Computed values

At the r2SCAN level, La2PtGa7 intermetallic [P-4m2] shows a crystallographic density D_x of 7.98 g/cm^3.